First-principles data

compound; space group; system; method; remark; E_f [eV per atom]
Ru₃Co₄; C2/m, No. 12; -; DFT (PBE); doubtful: it includes the strain energy of another functional's geometry; 0.22
YInScAlN₄; Cm, No. 8; -; DFT (r2SCAN); doubtful: it includes the strain energy of another functional's geometry; -1.21
In₃PAs₂; I4̄m2, No. 119; -; DFT (PBEsol); -; -0.19
SnBiSbTe₄; P2₁/m, No. 11; -; DFT (LDA); -; -0.19
HfZrSn2Se8; -; sheet; PET-MAD-S 1.6+D3(BJ) (machine-learned potential); -; -0.88
Sc₃BiSb₄Se₄Te₈; -; isolated sheet; MACE-MPA-0 (machine-learned potential); -; -0.66
ZrTaCN; P3m1, No. 156; -; rev-vdW-DF2; doubtful: it includes the strain energy of another functional's geometry; -1.19
Fe₂PBr; P4mm, No. 99; isolated sheet, thickness 1 layer; DFT (LDA); doubtful: it includes the strain energy of another functional's geometry; 0.00